First-principles data

Compound, Symmetry, System, Functional, Remark, Result
amorphous InGaZnO₄ capped with amorphous Al₂O₃, -, Ga atom (bonded to 4 O at 1.80 to 1.89 Å; 1.2 Å from the defect's centre; 0.8 Å into the amorphous InGaZnO4 from the interface) at an O vacancy with added 2 H (charge +4; 1.9 Å into the amorphous InGaZnO4 from the interface) in a stack, HSE06 ΔSCF, atoms' shifts narrowly missed their lab check; one small model of the interface; includes a wider rearrangement of the stack; atoms move off their sites; the passivant doesn't stay bonded at the defect, "Ga 2p core-electron binding energy shift (ΔCEBE), zeroed at the interior average of the amorphous InGaZnO₄ film without the defect 1.84 eV"
amorphous In-Ga-Zn-O (In:Ga:Zn = 2:1:3), -, "Ga atom (with a share of the trapped electrons; neighbours O at 1.87, 1.88 and 1.91 Å; nearest metal In at 2.58 Å; 2.49 Å from the defect) at interstitial H (charge -1; as a hydroxyl; nearest metals Zn at 2.4 Å, Ga at 2.5 Å, Ga at 2.5 Å, Ga at 2.6 Å and Zn at 3.3 Å)", r2SCAN ΔSCF, "not checked against measurements; a learned potential made the glass; metals trap two of the electrons, and in HSE06 such forms are almost never as stable as charge +1; includes a lasting rearrangement of the glass; without the cell's charged background, about 0.2 eV higher per unit of positive charge", gallium 2p core-level binding energy minus its mean value in the film without defects -0.33 eV
amorphous InGaZnO4 of low density (5.24 g/cm³), -, metal atom (of those within 4 Å) whose 1s level changes most at interstitial H (charge +1), HSE06 ΔSCF on r2SCAN geometries, "not checked against measurements; a learned potential made the glass; without the cell's charged background, about 0.2 eV higher per unit of positive charge; some sites aren't minima in HSE06; some sites include a lasting rearrangement of the glass", "site-averaged Ga 2p CLS (13 Ga sites, site BE minus mean Ga BE in the defect-free film) 0.29 eV; Ga 2p CLS (min. of 13 Ga sites, site BE minus average Ga BE in the defect-free film) -0.03 eV; maximum ΔEB(Ga 2p) over 13 Ga-occupied sites, referenced to the mean for Ga in the defect-free film 0.69 eV"
amorphous In-Ga-Zn-O (In:Ga:Zn = 4:2:3), -, "Ga atom (neighbours O at 1.81, 1.84 and 1.90 Å; H at 1.59 Å; nearest metal Zn at 2.95 Å; 1.59 Å from the defect) at an O vacancy holding one H (charge -1; as H on metal; the missing O was bonded to 2 In and 1 Ga; nearest metals In at 1.8 Å, In at 1.8 Å, Ga at 2.1 Å, In at 3.1 Å and Ga at 3.2 Å)", LAK ΔSCF on r2SCAN geometries, "not checked against measurements; a learned potential made the glass; it may ionize in a larger cell; metals trap two of the electrons, and in HSE06 such forms are almost never as stable as charge +1; without the cell's charged background, about 0.2 eV higher per unit of positive charge", gallium 2p core-level binding energy minus its mean value in the film without defects 0.18 eV
GaP (gallium(III) phosphide), -, "nearest-neighbor O_{P}–O_{P} pair, charge -2, atom: Ga with 2 O at 1.97 to 1.99 Å and 2 P at 2.40 to 2.43 Å, 2.0 Å from the defect", r2SCAN ΔSCF, "such values missed their lab check, which had only other elements; one k-point can split like atoms by about 0.3 eV; it probably gave Ga-O's shift in GaAs the wrong sign", Ga 2p core-level shift (CLS) referenced to the ideal bulk crystal -0.37 eV
In-Ga-O in the amorphous phase (In:Ga at. ratio 2:1), -, "Ga atom (neighbours O at 1.81, 1.84 and 1.90 Å; H at 1.66 Å; nearest metal In at 3.06 Å; 1.66 Å from the defect) at an O vacancy holding two H (charge +2; as one H on metal and a hydroxyl; the missing O was bonded to 2 In and 2 Ga; nearest metals Ga at 1.9 Å, In at 2.2 Å, In at 2.3 Å, Ga at 3.3 Å and Ga at 3.5 Å)", HSE06 ΔSCF on r2SCAN geometries, "not checked against measurements; a learned potential made the glass; without the cell's charged background, about 0.2 eV higher per unit of positive charge", gallium 2p core-level binding energy minus its mean value in the film without defects 0.24 eV
amorphous In-Ga-Zn oxide (In:Ga:Zn = 4:1:1), -, "Ga atom (neighbours O at 1.80, 1.85 and 1.89 Å; H at 1.64 Å; nearest metal In at 3.36 Å; 1.64 Å from the defect) at interstitial H (charge -1; as H on metal; nearest metals Ga at 1.6 Å, In at 2.0 Å, In at 3.1 Å, In at 3.3 Å and In at 3.4 Å)", HSE06 ΔSCF on r2SCAN geometries, "not checked against measurements; a learned potential made the glass; usually not the lowest form at this charge; includes a lasting rearrangement of the glass; without the cell's charged background, about 0.2 eV higher per unit of positive charge", gallium 2p core-level binding energy minus its mean value in the film without defects 0.07 eV
Ga-Zn-O in the amorphous phase (Ga:Zn at. ratio 2:1), -, "Ga atom (with a share of the trapped electrons; neighbours O at 1.85, 1.92 and 1.97 Å; nearest metal Ga at 2.37 Å; 1.68 Å from the defect) at an O vacancy (charge 0; the missing O was bonded to 3 Ga; nearest metals Ga at 1.6 Å, Ga at 1.7 Å, Zn at 3.4 Å, Zn at 3.4 Å and Ga at 3.5 Å)", LAK ΔSCF on r2SCAN geometries, not checked against measurements; a learned potential made the glass; includes a lasting rearrangement of the glass, gallium 2p core-level binding energy minus its mean value in the film without defects -0.20 eV
Ga₂O₃ in the amorphous phase, -, "Ga atom (neighbours O at 1.89, 1.92, 1.93 and 2.17 Å; H at 1.59 Å; nearest metal Ga at 2.93 Å; 1.59 Å from the defect) at an O vacancy holding one H (charge -1; as H on metal; the missing O was bonded to 3 Ga; nearest metals Ga at 1.4 Å, Ga at 1.5 Å, Ga at 2.6 Å, Ga at 2.8 Å and Ga at 3.4 Å)", LAK ΔSCF on r2SCAN geometries, "not checked against measurements; a learned potential made the glass; the structure isn't a minimum in HSE06; metals trap two of the electrons; without the cell's charged background, about 0.2 eV higher per unit of positive charge", gallium 2p core-level binding energy minus its mean value in the film without defects -0.25 eV
In-Ga-O in the amorphous phase (In:Ga at. ratio 1:2), -, "Ga atom (neighbours O at 1.89, 1.96, 2.00 and 2.01 Å; H at 1.63 Å; nearest metal Ga at 2.96 Å; 1.63 Å from the defect) at interstitial H (charge -1; as H on metal; nearest metals Ga at 1.6 Å, Ga at 1.8 Å, Ga at 2.9 Å, Ga at 3.1 Å and In at 3.2 Å)", HSE06 ΔSCF on r2SCAN geometries, "not checked against measurements; a learned potential made the glass; usually not the lowest form at this charge; includes a lasting rearrangement of the glass; without the cell's charged background, about 0.2 eV higher per unit of positive charge", gallium 2p core-level binding energy minus its mean value in the film without defects -0.21 eV
amorphous InGaZnO₄ capped with amorphous SiO₂, -, Ga atom (bonded to 5 O at 1.87 to 2.04 Å; bonded to the added O; 3.0 Å into the amorphous InGaZnO4 from the interface) at interstitial O (charge -2; 1.8 Å into the amorphous InGaZnO4 from the interface) in a stack, r2SCAN ΔSCF on HSE06 geometries, atoms' shifts narrowly missed their lab check; one small model of the interface; includes a wider rearrangement of the stack, XPS binding-energy shift of Ga 2p from the same atom's defect-free value -0.94 eV
wurtzite GaN, P63mc, "Cd on Ga's site next to S on N's site, charge 0, atom: Ga with 3 N at 1.91 to 1.92 Å and 1 S at 2.22 Å, 2.2 Å from the defect", PBEsol ΔSCF on r2SCAN geometries, "such values missed their lab check, which had only other elements", Ga 2p core-level shift (CLS) referenced to the ideal bulk crystal 0.32 eV
Ga-Zn-O in the amorphous phase (Ga:Zn at. ratio 1:5), -, metal with a share of the trapped electrons at an O vacancy (charge 0), LAK ΔSCF on r2SCAN geometries, not checked against measurements; a learned potential made the glass, "site-averaged Ga 2p CLS (17 Ga sites, site BE minus mean Ga BE in the defect-free film) -0.33 eV; Ga 2p CLS (min. of 17 Ga sites, site BE minus average Ga BE in the defect-free film) -0.85 eV; maximum ΔEB(Ga 2p) over 17 Ga-occupied sites, referenced to the mean for Ga in the defect-free film 0.07 eV; Ga 2p ΔBE spread (1σ over the 17 selected sites that are Ga) 0.28 eV"
amorphous In-Ga-Zn-O (In:Ga:Zn = 10:1:1), -, "Ga atom (with a share of the trapped electrons; neighbours O at 1.88, 1.89 and 1.89 Å; nearest metal In at 2.75 Å; 1.5 Å from the defect) at an O vacancy (charge 0; the missing O was bonded to 2 In and 1 Ga; nearest metals Ga at 1.5 Å, In at 1.6 Å, In at 2.3 Å, In at 3.2 Å and In at 3.5 Å)", HSE06 ΔSCF on r2SCAN geometries, not checked against measurements; a learned potential made the glass, gallium 2p core-level binding energy minus its mean value in the film without defects 0.07 eV
SiO₂/Al₀.₂₅Ga₀.₇₅N (polar faces), -, Ga atom (bonded to 3 N at 2.01 to 2.03 Å; 0.0 Å from the defect's centre; 0.5 Å into the Al0.25Ga0.75N from the interface at the metal face (0001) of Al0.25Ga0.75N) at a Ga dangling bond (backed by three N) (charge 0; spin moment 1 μB; 0.5 Å into the Al0.25Ga0.75N from the interface at the metal face (0001) of Al0.25Ga0.75N) in a stack, PBEsol ΔSCF on HSE06 geometries, atoms' shifts narrowly missed their lab check; one small model of the interface; the mean of any spin-split line, XPS binding-energy shift of Ga 2p from the same atom's defect-free value 0.09 eV
GaSb (gallium antimonide), -, "Sb_{Ga} center, charge +2, atom: Ga with 4 Sb at 2.64 to 2.68 Å, 4.4 Å from the defect", r2SCAN ΔSCF, "such values missed their lab check, which had only other elements; one k-point can split like atoms by about 0.3 eV", Ga 2p core-level shift (CLS) referenced to the ideal bulk crystal 0.42 eV; initial-state contribution to the Ga 2p core-level shift relative to the perfect crystal 0.43 eV; final-state contribution to the Ga 2p core-level shift relative to the perfect crystal -0.01 eV